First-principles data

According to rev-vdW-DF2 with spin-orbit coupling, an anti-aligned MgCl2 bilayer in the AbC AcB registry (sites lettered from the bottom, anions in capitals) (remark: not checked against measurements) has a valence-band maximum (VBM) energy referenced to the upper vacuum level, at a fraction 0.21 of the path from Γ to K of -8.304 eV, a layer-projected weight of the valence band maximum (VBM) on layer 1 from the bottom of 49 %, a layer-projected weight of the valence band maximum (VBM) on layer 2 from the bottom of 51 %, an energy of the conduction band bottom at the zone centre with the top-side vacuum level set to zero of -2.563 eV, a projected weight of the lowest-energy conduction band state on layer 1 from the bottom of 51 % and a projected weight of the lowest-energy conduction band state on layer 2 from the bottom of 49 %. At the r2SCAN with a full core hole level, an O atom (neighbours Zn at 2.13 Å (which has 4 O), In at 2.16 Å (5 O), In at 2.16 Å (4 O), In at 2.28 Å (5 O); 2.83 Å from the defect) at an O vacancy (charge +2; the missing O was bonded to 3 In; nearest metals In at 2.2 Å, In at 2.3 Å, In at 2.4 Å, Zn at 2.8 Å and Ga at 3.4 Å) in amorphous InGaZnO4 cooled from the melt at 3 K/ps (1 eV broadening, energy scale calibrated to ZnO's measured peak) (remark: not checked against measurements; a learned potential made the glass; includes a lasting rearrangement of the glass) shows a X-ray absorption cross-section σ at O K-edge peak 1 of 2 of 1.11 Mb and a X-ray absorption cross-section σ at the 2nd of 2 O K-edge peaks of 0.92 Mb. According to PBEsol ΔSCF on HSE06 geometries, a Hf atom (bonded to 5 O at 1.95 to 2.12 Å; 2.1 Å from the defect's centre; 1.7 Å into the monoclinic HfO2 from the interface) at an O vacancy (charge +2; 0.8 Å into the monoclinic HfO2 from the interface) in a stack of monoclinic HfO2(001) on amorphous SiO2 (remark: atoms' shifts narrowly missed their lab check; one small model of the interface; the frozen core made Hf's shifts 21% too large in test molecules; not converged with the cell's size) has a ΔEB(Hf 4f) relative to the same atom in the defect-free system of 1.36 eV and an initial-state component of the Hf 4f CLS vs. the same atom in the defect-free cell of 1.45 eV. At the DFT (PBEsol) level, amorphous solid Ru36Mo24N40 (melt-quenched) (remark: some light atoms bonded to each other; not fully relaxed; a learned potential made the glass) shows a d_min(Mo–Mo) of 2.52 Å, a minimum Mo–Ru nearest-neighbour separation of 2.45 Å, a minimum Mo–N nearest-neighbour separation of 1.86 Å, a d_min(Ru–Ru) of 2.43 Å, a minimum Ru–N nearest-neighbour separation of 1.86 Å and a d_min(N–N) of 1.29 Å. According to HSE06 hybrid DFT, a Ge dangling bond (backed by three Ge) with added OH near the interface of HfO2 on Ge(001) (0.6 Å into the Ge from interface 2, the lower (001) face of Ge against HfO2) (remark: one site in one model; the site was built around H, so may be tight; a lower structure may be missing; the passivant also bonds to other atoms; a nearby site is lower; a lower state of another sort isn't counted; its depth differs with its charge; not checked against measurements) has a free-radical OH binding energy (positive for binding), total charge 0 unchanged of 4.22 eV, an OH binding energy (positive = bound), free-radical reference, Fermi level at the top of the Ge valence band of 4.19 eV, a binding energy of OH relative to the free radical (positive = bound), Fermi energy at the Ge gap centre of 3.85 eV and a passivation energy relative to a free OH radical (positive for binding), EF at the conduction-band edge of Ge of 3.52 eV. At the LAK on r2SCAN geometries level, a Zn atom (bonded to 4 O; 3.07 Å from the defect) at interstitial H (charge +1; as a hydroxyl; nearest metals Zn at 2.3 Å, Ga at 2.4 Å, Zn at 2.5 Å, Ga at 2.6 Å and Zn at 3.1 Å) in amorphous mixed oxide of indium, gallium and zinc in the atomic proportions 1:1:4 (remark: such values missed their lab check; a learned potential made the glass; includes a lasting rearrangement of the glass) shows a nuclear quadrupole coupling constant C_Q of ⁶⁷Zn of -11.2 MHz. According to HSE06 hybrid DFT, Os at the Ge position (OsGe) in rutile germanium dioxide (charge 0, spin 1, about D2h symmetry, nucleus: Os with 6 O at 1.95 to 1.97 Å, part of the defect and with the most spin) (remark: transition-metal guests' couplings missed their lab check; much of the isotropic part may be the PAW potential's error; the PAW potential made test molecules' isotropic parts too large; the orbital term is left out, and may be large; the isotropic part lacks core polarization; in a test radical the isotropic part was over 25% off the all-electron value) has a ¹⁸⁹Os isotropic hyperfine coupling constant of -365 MHz. At the PBEsol (partly with r2SCAN force constants) + T-matrix and Boltzmann transport level, Si in an interstitial position (Si_i) in alpha-alumina (space group R-3c, rhombohedral) (charge +2, no free-carrier scattering, 1e20 defects/cm³, 300 K, relaxation-time approximation) (remark: the same calculation in r2SCAN missed its lab check on dopants that give free carriers; the defect's scattering is probably a little low) shows a cut-off frequency below which phonon modes account for 50% of the lattice heat conduction of 3.5 THz and a mean free path below which phonons carry 50% of the heat of 60 nm. According to RPBE, diffusion of the interstitial N along the coincidence interface of tetragonal MoSi2(110) with Ti(0001) (matched at 4:9 surface cells, rotated by 0.1°, Ti strained by 2.8% and 2.5%) (remark: the same calculation in r2SCAN missed its lab check; an idealized interface; the defect probably lies lower away from the interface) has a defect segregation energy, E_seg, from the MoSi2 bulk to the boundary (negative for attraction) of -5.08 eV. According to r2SCAN+rVV10, regular Si-O bonding site near the all-amorphous interface of La2O3 on SiO2 (2.7 Å into the amorphous SiO2 from interface 1, total charge 0, reaction: among the atoms of Si-O + HF, a step that breaks La-F, La-O, La-O, La-O, La-F, O-Si and O-H and forms La-O, La-O, La-O, La-O, La-H, O-H and Si-F) (remark: one path at one site in one model; may include a change elsewhere in the stack; not checked against measurements) has a reaction energy ΔEr (EFS − EIS) of 0.61 eV. At the r2SCAN+rVV10 level, the reaction O(surface) + 1/2 S2(g) → S(surface) + 1/2 O2(g) on initially bare tetragonal SrTiO3(001), SrO-ended, after replacing 7.4 O per nm² by S (1.21 nm² cell) (remark: not checked against measurements; a rebuilt layer, which a real surface needn't reach) shows a cumulative average reaction energy up to this coverage, starting from zero of 1.43 eV. According to DD-r2SCAN, a Sc–Y defect pair (ScAl–YAl) in wurtzite aluminum nitride (space group P63mc, hexagonal) (in its lowest form at each charge) (remark: the pair may not be bound; not checked against measurements) has a relaxation volume (charge state +1, electron reservoir at the VBM) of 19.2 Å^3, a relaxation volume (charge state +1, electron reservoir at the CBM) of 26.2 Å^3, a dΔE_f/dε for (001) in-plane biaxial strain (positive in tension), q = +1, εF = 0 at the VBM of -413 meV/%, a dE_f/dε for uniaxial stress ∥ [100] (ε > 0 in tension, q = +1, EF = E_VBM, min. over orientations) of -157 meV/% and a strain coefficient of the formation energy (tension positive) for uniaxial loading along [100] with free lateral relaxation, most positive over orientations, charge +1, Fermi level at EV of -135 meV/%. According to binary-encounter-Bethe (BEB) theory on G0W0 levels//ωB97X-D3(BJ), gaseous AlH2(NH2) (name: amidodihydridoaluminium) (remark: not checked against measurements) has an energy of the electron-impact ionisation cross-section maximum of 64 eV. According to RPBE, Ru bulk diffusion in Mo (bcc) (remark: the same calculation in r2SCAN missed its lab check) has an Em of the substitutional Ru–Mo vacancy pair of 1.09 eV. According to PBEsol ΔSCF on r2SCAN+rVV10 geometries, an O atom (in OH; bonded to H, and to Ge of the surface) of reacted atomic O (turned into OH (with H from the slab, on Ge)) on Ge(100)-(2×1), with one H on each dimer atom (coverage 0.78 per nm²) (remark: not checked against measurements; other products may be lower) has an O 1s CLS relative to O coordinated to 2 H in an isolated H2O molecule of -3.94 eV. According to r2SCAN meta-GGA, an O vacancy with added 2 H near the interface of orthorhombic Hf0.5Zr0.5O2(100) on amorphous SiO2 (0.3 Å into the orthorhombic Hf0.5Zr0.5O2 from interface 1) (remark: one site in one model; its depth differs with its charge; the same calculation in HSE06 missed its lab check) has a (+2/0) charge transition level above the VBM of orthorhombic Hf0.5Zr0.5O2 of 3.01 eV. At the r2SCAN meta-GGA level, a Zn atom (with a share of the trapped electrons; neighbours O at 1.98, 2.01 and 2.03 Å; nearest metal In at 2.61 Å; 2.52 Å from the defect) at interstitial H (charge -1; as a hydroxyl; nearest metals Zn at 2.3 Å, In at 2.5 Å, Zn at 2.5 Å, Zn at 2.7 Å and In at 3.0 Å) in amorphous In-Zn-O with In:Zn = 1:1 (remark: not checked against measurements; a learned potential made the glass; it may ionize in a larger cell; metals trap two of the electrons, and in HSE06 such forms are almost never as stable as charge +1; includes a lasting rearrangement of the glass; without the cell's charged background, about 0.2 eV higher per unit of positive charge; with the core hole its sign may differ) shows an initial-state chemical shift of the Zn 1s binding energy from its mean in the defect-free film of 0.70 eV and a Zn 1s binding energy shift in the initial-state approximation, relative to the same atom without the defect of 0.64 eV. At the r2SCAN meta-GGA level, the C54 TiSi2(001)/bcc Ta(110) coincidence interface with W at a substitutional Ti site (substituting on the most compressed Ti site, one solute atom per 1.18 nm², matched at 6:15 surface cells, rotated by 10.7°, Ta strained by 1.6% and 0.2%, with a the shortest axis and c the longest) (remark: not checked against measurements; an idealized interface, with no sites tried inside the Ta) shows an impurity segregation energy with respect to a substitutional lattice site in bulk TiSi2 (negative if bound) of 0.08 eV. According to r2SCAN-D4//ωB97X-D3(BJ), the gas-phase reaction GeCl4 + HBr → GeBrCl3 + HCl (remark: the same calculation in ωB97M-V missed its lab check on activation energies) has a ΔH‡ (298 K, singlet path, vs. separated reactants) of 112.0 kJ/mol. At the LAK on r2SCAN geometries level, an O atom (bonded to 4 In; to 3 In without the defect; 3.80 Å from the defect) at an O vacancy with one H 2.1 Å away (charge -1; as H on metal; the missing O was bonded to 3 In and 1 Zn; the metals nearest to the vacant site are In at 1.6 Å, In at 1.8 Å, Zn at 2.4 Å, In at 2.8 Å and In at 3.5 Å) in amorphous mixed oxide of indium, gallium and zinc in the atomic proportions 10:1:1 (remark: such values missed their lab check; a learned potential made the glass; it may ionize in a larger cell; metals trap two of the electrons, and in HSE06 such forms are almost never as stable as charge +1) shows a ¹⁷O quadrupolar coupling constant C_Q of 2.49 MHz. At the RPBE level, fluorite CoSi2 Σ9 (221)[1-10] symmetric tilt grain boundary with Cl replacing Si (0.79 solute atoms per nm²) (remark: not checked against measurements) shows a segregation energy at the most favourable site relative to the corresponding bulk CoSi2 site, negative if bound of -0.80 eV. At the r2SCAN+rVV10 on rescaled r2SCAN geometries level, interstitial H in TiTaN2 (space group I41/amd) (under 1 bar of H2, if no compound forms) (remark: not checked against measurements; the real crystal is probably full of vacancies, unlike this ideal one) shows a log10 of the hydrogen solubility (atoms per host atom) at 100 °C of -31.0, a log10 of the hydrogen solubility (atoms per host atom) at 400 °C of -18.8 and a log10 of the hydrogen solubility (atoms per host atom) at 800 °C of -13.2. At the HSE06 hybrid DFT level, Os at the Si position (OsSi) in 4H-silicon carbide (4H polytype, charge +1, spin 1/2, on the quasi-cubic site of Si, about Cs symmetry, nucleus: Os with 4 C at 1.95 to 1.98 Å, part of the defect and with the most spin) (remark: transition-metal guests' couplings missed their lab check; much of the isotropic part may be the PAW potential's error; the PAW potential made test molecules' isotropic parts too large; the orbital term is left out, and may be large; the isotropic part lacks core polarization; in a test radical the isotropic part was over 25% off the all-electron value) shows a ¹⁸⁹Os isotropic hyperfine coupling constant of -182 MHz. According to r2SCAN+rVV10 with PBEsol's Born charges and ε∞, rock-salt CaO with 8 Be for Ca in 16 formula units (one quasi-random cell, stress-free, space group P1, pseudocubic axes a ≤ b ≤ c, single domain at 0 K and fixed strain) (remark: this method missed its lab check; the rock-salt cell is probably only metastable; the rock-salt cell is partly reconstructed) has an orientationally averaged static dielectric constant of 10.1, a static dielectric constant ε0 in the a direction of 8.75, a static dielectric tensor component εbb of 10.1 and a c-axis static κ of 11.4. At the transition-state theory with Eckart tunneling on r2SCAN-D4//ωB97X-D3(BJ) level, the gas-phase reaction Ru(C2H5)Cp(CO)2 + Si(OH)(NH2)3 → Ru(OSi(NH2)3)Cp(CO)2 + C2H6 (second reactant: a molecular model of a silanol on nitride; surface modeled: silicon nitride) (remark: not checked against measurements; another of the model's groups binds in the highest saddle, which may lie too low) shows a log10 of the high-pressure-limit rate constant (cm³ molecule⁻¹ s⁻¹) at 100 °C of -34.9, a log10 of the high-pressure-limit rate constant (cm³ molecule⁻¹ s⁻¹) at 200 °C of -31.3, a log10 of the high-pressure-limit rate constant (cm³ molecule⁻¹ s⁻¹) at 300 °C of -28.9 and a log10 of the high-pressure-limit rate constant (cm³ molecule⁻¹ s⁻¹) at 400 °C of -27.1. According to r2SCAN meta-GGA, an O atom (bonded to 2 Ga and 1 Zn; 2.88 Å from the defect) at an O vacancy holding one H (charge +1; as H on metal; the missing O was bonded to 1 Ga and 3 Zn; nearest metals Zn at 1.6 Å, Ga at 2.3 Å, Zn at 2.5 Å, Ga at 3.0 Å and Zn at 3.2 Å) in amorphous mixed oxide of indium, gallium and zinc in the atomic proportions 1:3:6 (remark: such values missed their lab check; a learned potential made the glass) has a ¹⁷O quadrupolar coupling constant C_Q of 3.32 MHz and a quadrupolar asymmetry parameter ηQ of 0.75. According to r2SCAN meta-GGA, ruthenium at the coincidence-lattice interface of iridium (111) with the nitrogen-terminated (111) face of TiN (one solute atom per 1.02 nm², matched at 16:13 surface cells, rotated by 13.9°, TiN strained by 0.8% and 0.8%) (remark: this method missed its lab check; an idealized interface, with no sites tried inside the TiN) has a change in ideal work of separation per segregant atom, Rice-Wang thermodynamic model, segregant on the TiN fracture surface (negative if embrittling) of 1.34 eV and a change in interfacial work of separation ΔW_sep per area, solute on the TiN side after fracture of 0.21 J/m2. At the r2SCAN ΔSCF on HSE06 geometries level, an O atom (bonded to 1 H at 0.97 Å and 2 Si at 1.79 to 1.80 Å; bonded to the added H; 0.5 Å into the amorphous SiO2 from the interface) at N on C's site with added H (charge +2; 0.5 Å into the 4H-SiC from the interface) in a stack of SiO2 on 4H-SiC(11-20) (remark: atoms' shifts narrowly missed their lab check; one small model of the interface) shows an O 1s chemical shift from the average binding energy in the bulk-like region of the amorphous SiO2 in the absence of the defect of 3.58 eV. At the HSE06 hybrid DFT level, Ag at the Zr position (AgZr) in m-zirconia (net spin 1 μB at charge 0 and 0 μB at charge -1) (remark: one charge is never the lowest (negative U); the same atoms are lower as another defect; the host also self-traps holes; such energies were too low in their lab check) shows an E_abs for hole photoemission to the valence band from q = 0 (vertical) of 2.57 eV. According to DD-PBE0 on HSE06 geometries, a Hf–Zr defect pair (HfSi–ZrSi) in alpha-quartz silica (space group P3221, trigonal) (charge -1, spin 1/2, about C1 symmetry, nucleus: Zr with 4 O at 1.97 to 2.00 Å, part of the defect and with the most spin) (remark: hardly checked against measurements for such a metal; a lower, rearranged state exists; much of the isotropic part may be the PAW potential's error; the isotropic part is numerically unsure by about 3 MHz; the orbital term is left out, and may be large; the isotropic part lacks core polarization) has an isotropic hyperfine parameter a for zirconium-91 of -209 MHz. At the HSE06 hybrid DFT level, Zr on La's site next to a vacancy of O in hexagonal La2O3 (space group P-3m1) (charge +2, spin 1/2, on the O site with 4 La at a mean 2.39 Å, about C3v symmetry, nucleus: La with 6 O at 2.36 to 2.65 Å, with the most spin, mean of 3 alike) (remark: hardly checked against measurements for such a metal; the orbital term is left out, and may be large; the isotropic part lacks core polarization) shows a smallest-magnitude principal value of the ¹³⁹La hyperfine tensor of 208 MHz, a principal ¹³⁹La hyperfine coupling of second-largest magnitude of 209 MHz and a largest-magnitude principal value of the HFC tensor A(¹³⁹La) of 285 MHz. At the r2SCAN meta-GGA level, an O atom (bonded to 1 In and 3 Zn; 3.81 Å from the defect) at interstitial H (charge -1; as a hydroxyl; nearest metals Zn at 2.3 Å, Zn at 2.6 Å, In at 2.7 Å, In at 2.9 Å and In at 2.9 Å) in amorphous mixed oxide of indium, gallium and zinc in the atomic proportions 5:1:6 (remark: such values missed their lab check; a learned potential made the glass; it may ionize in a larger cell; metals trap two of the electrons, and in HSE06 such forms are almost never as stable as charge +1; includes a lasting rearrangement of the glass) shows a ¹⁷O quadrupolar coupling constant C_Q of -2.77 MHz and a quadrupolar asymmetry parameter ηQ of 0.74.